DFT results

The reaction GeH2(g) + H* → GeH3* (insertion in a surface bond) at a surface Si atom at a step's edge on Si(001)-(2×1)-H surface with SB steps (unrebonded) (4.73 nm² cell) was studied in ωB97M-V//r2SCAN+rVV10 (remark: not checked against measurements), where its activation barrier (from the adsorbed state) equals 0.35 eV, its transition-state energy (relative to the separated reactants) equals -0.41 eV and its reverse barrier equals 1.48 eV. Within r2SCAN+rVV10, the etch step (*O)3Ti(OH) + HCl(g) → (*O)3TiCl + H2O(g) (HCl replacing OH; Ti in place of the reacting Si atom) on α-cristobalite SiO2(101) with 4.9 single silanols per nm² (1.63 nm² cell) (remark: this method missed its lab check on barriers; a higher saddle may lie on the way; the saddle covers only a later part of the step) is found to have an activation barrier (from the start of the path) of 0.29 eV, a transition-state energy (relative to the separated reactants) of -0.63 eV and an overall barrier (largest rise from any state to a later one, desorption included) of 0.67 eV. Within rev-vdW-DF2//r2SCAN+rVV10, the reaction N-H* + SiH2Cl2 → N-SiH2Cl* + HCl (first ligand exchange) on β-Si3N4(0001) with 6.0 NH2 and 6.0 NH per nm² (1.50 nm² cell) (remark: r2SCAN+rVV10 missed its lab check on barriers; the saddle may be that of another motion) is found to have an activation barrier (from the adsorbed state) of 0.32 eV, a transition-state energy (relative to the separated reactants) of -0.14 eV, a reverse barrier (from the adsorbed products) of 0.38 eV and an overall barrier (largest rise from any state to a later one, desorption included) of 0.59 eV. The etch step (*Si)2(*SiH)GeH + HF(g) → (*Si)(*SiH)GeHF + *SiH (HF breaking the Ge-Si back bond) on Si0.5Ge0.5(100)-(2×1), with one H on each dimer atom (at a site where one Ge atom starts bonded to H at 1.54, Si at 2.40, Si at 2.41, Si at 2.44 Å, 1.22 nm² cell) was studied in ωB97M-V//r2SCAN+rVV10 (remark: r2SCAN+rVV10 missed its lab check on barriers; a lower path may exist; one random arrangement of the alloy), where its activation barrier (from the adsorbed state) equals 2.08 eV, its transition-state energy (relative to the separated reactants) equals 1.87 eV, its reverse barrier equals 1.59 eV and its overall barrier (largest rise from any state to a later one) equals 2.08 eV.